Calculated properties

r2SCAN+rVV10 run on AlCdSSb (Pca2₁) finished: ρ = 4.56 g/cm³, E_compound − E_competing phases = 47 meV/atom, cohesive energy (E_coh) = 3.27 eV per atom
r2SCAN+rVV10 run on Cr₁₂P₇ (P-6), treated as non-magnetic finished: ρ = 6.43 g/cm³, cohesive energy (E_coh) = 3.94 eV per atom, density of states at the Fermi level = 0.895 per eV per atom
r2SCAN+U run on orthorhombic CrVO4 (Cmcm) finished: ρ = 4.01 g/cm³, E_compound − E_competing phases = -6 meV/atom
B3LYP run on As₈Ca₃NiO₃₂Zr₄ (Fmm2) finished: ρ = 4.61 g/cm³, E_compound − E_competing phases = 51 meV/atom
r²SCAN run on AlCuHg₂Se₄ (I-4) finished: ρ = 6.65 g/cm³, E_compound − E_competing phases = 1 meV/atom, cohesive energy (E_coh) = 2.82 eV per atom
r²SCAN run on Ce₂Co₁₂Ge₇ (P-6) finished: ρ = 8.66 g/cm³, E_compound − E_competing phases = 90 meV/atom, cohesive energy (E_coh) = 4.57 eV per atom, density of states at the Fermi level = 0.71 per eV per atom
r2SCAN+rVV10 run on Hg₄S₄TeZn (I-4m2) finished: ρ = 7.22 g/cm³, E_compound − E_competing phases = 64 meV/atom, cohesive energy (E_coh) = 2.25 eV per atom, density of states at the Fermi level = 0.01 per eV per atom
r²SCAN run on ZnGaAsS (Pmn21) finished: ρ = 4.74 g/cm³, E_compound − E_competing phases = 38 meV/atom, cohesive energy (E_coh) = 3.20 eV per atom
r²SCAN run on Pd₂Se₃ (Pmmn) finished: ρ = 6.00 g/cm³, E_compound − E_competing phases = 10 meV/atom, cohesive energy (E_coh) = 3.50 eV per atom
r2SCAN+rVV10 run on BiOSc₂ (P4/nmm) finished: ρ = 6.58 g/cm³, E_compound − E_competing phases = 425 meV/atom, cohesive energy (E_coh) = 5.12 eV per atom, density of states at the Fermi level = 0.42 per eV per atom
r²SCAN run on MnNi₅ (Cmmm) finished: ρ = 8.78 g/cm³, E_compound − E_competing phases = 7 meV/atom, cohesive energy (E_coh) = 4.53 eV per atom, density of states at the Fermi level = 0.63 per eV per atom
r2SCAN+U run on Mn₃O₈Zn₂ (P4₃32) finished: ρ = 5.13 g/cm³; vs experiment: Mn3O8Zn2 (ordered spinel): density = 5.06 g/cm³ (X-ray density)
r²SCAN run on Fe₂Ir (Cmcm) finished: ρ = 12.90 g/cm³, E_compound − E_competing phases = 20 meV/atom, cohesive energy (E_coh) = 5.64 eV per atom, density of states at the Fermi level = 0.41 per eV per atom
r2SCAN+U run on Cu₃Fe₄NdO₁₂ (Im-3) finished: ρ = 6.14 g/cm³, E_compound − E_competing phases = 21 meV/atom
r²SCAN run on TiVN (P4/nmm) finished: ρ = 5.69 g/cm³, E_compound − E_competing phases = -23 meV/atom, cohesive energy (E_coh) = 6.06 eV per atom, density of states at the Fermi level = 0.43 per eV per atom
r2SCAN+rVV10 run on NbTeSe (P21/m) finished: ρ = 6.66 g/cm³, E_compound − E_competing phases = 56 meV/atom, cohesive energy (E_coh) = 4.72 eV per atom, density of states at the Fermi level = 0.60 per eV per atom